DFT results

tetragonal C1 Co1 La2 Pt1 (P4/mmm) | r2SCAN | V/N: 20.4 Å3/atom